r²SCAN + T-matrix and Boltzmann transport gives the F_P defect in zinc-blende AlP (space group F-43m) (uncharged, F shifted off its lattice site, akin to an interstitial next to a vacancy, 1E20 defects per cm³) (remark: this method missed its lab check) a mean phonon relaxation rate due to defect scattering at 1 THz of 0.30 ns⁻¹, a mean phonon relaxation rate due to defect scattering at 1.5 THz of 1.9 ns⁻¹, a mean phonon relaxation rate due to defect scattering at 2 THz of 9.7 ns⁻¹, a mean phonon relaxation rate due to defect scattering at 3 THz of 120 ns⁻¹, a mean phonon relaxation rate due to defect scattering at 4 THz of 96 ns⁻¹ and a mean phonon relaxation rate due to defect scattering at 6 THz of 130 ns⁻¹.

HSE06 (partly with r²SCAN force constants) + T-matrix and Boltzmann transport gives the F_C defect in 3C-SiC (space group F-43m) (defect charge +3, concentration 1e20 cm⁻³, carrier-phonon scattering not included) (remark: the same calculation in r2SCAN missed its lab check on dopants that give free carriers; the defect's scattering is probably a little low; rough, as a distortion around the defect is nearly unstable) a mean phonon relaxation rate due to defect scattering at 2 THz of 1.3 ns⁻¹, a mean phonon relaxation rate due to defect scattering at 3 THz of 28 ns⁻¹, a mean phonon relaxation rate due to defect scattering at 4 THz of 270 ns⁻¹, a mean phonon relaxation rate due to defect scattering at 6 THz of 19 ns⁻¹, a mean phonon relaxation rate due to defect scattering at 8 THz of 100 ns⁻¹ and a mean phonon relaxation rate due to defect scattering at 12 THz of 79 ns⁻¹.

r²SCAN + T-matrix and Boltzmann transport gives the Mo_Ga defect in zinc-blende GaP (space group F-43m) (defect charge -1, concentration 1e20 cm⁻³, carrier-phonon scattering not included) (remark: this method missed its lab check on dopants that give free carriers; the defect's scattering is probably a little low) a mean phonon relaxation rate due to defect scattering at 0.5 THz of 0.0034 ns⁻¹, a mean phonon relaxation rate due to defect scattering at 1 THz of 0.049 ns⁻¹, a mean phonon relaxation rate due to defect scattering at 1.5 THz of 0.23 ns⁻¹, a mean phonon relaxation rate due to defect scattering at 2 THz of 1.1 ns⁻¹ and a mean phonon relaxation rate due to defect scattering at 3 THz of 20 ns⁻¹.

PBEsol (partly with r²SCAN force constants) + T-matrix and Boltzmann transport predicts that Mn on Al's site in α-Al2O3 (space group R-3c) (charge -1, 5 unpaired electrons, no free-carrier scattering, 1e20 defects/cm³) (remark: the same calculation in r2SCAN missed its lab check on dopants that give free carriers; the defect's scattering is probably a little low; leaves out scattering by the defect's spin or reorientation) has a mean phonon relaxation rate due to defect scattering at 2 THz of 0.38 ns⁻¹, a mean phonon relaxation rate due to defect scattering at 3 THz of 2.9 ns⁻¹, a mean phonon relaxation rate due to defect scattering at 4 THz of 25 ns⁻¹, a mean phonon relaxation rate due to defect scattering at 6 THz of 150 ns⁻¹, a mean phonon relaxation rate due to defect scattering at 8 THz of 94 ns⁻¹ and a mean phonon relaxation rate due to defect scattering at 12 THz of 120 ns⁻¹.